Relaxed structures from a DFT study of the gas-phase protolysis RhCl3 + CH3CH(CH3)OH → Rh(CH3CH(CH3)O)Cl2 + HCl

They can include metastable forms and fragments. Learned potentials proposed many of the starting structures.

The reactants' complex (3 C, 3 Cl, 8 H, 1 O and 1 Rh atoms, singlet), relaxed in ωB97X-D3(BJ):
16
pbc="F F F"
Rh 0.782 -1.095 -2.031
Cl 2.21 -2.002 -3.442
Cl -1.028 -1.193 -3.269
Cl 1.378 0.987 -2.383
C -1.383 0.618 1.483
H -1.59 -0.334 1.996
H -1.159 1.385 2.24
H -2.293 0.935 0.948
C -0.207 0.473 0.532
H -0.012 1.422 0.008
C 1.062 -0.015 1.203
H 1.894 -0.075 0.484
H 0.904 -1.004 1.661
H 1.362 0.691 1.992
O -0.551 -0.522 -0.481
H -1.369 -0.271 -0.94
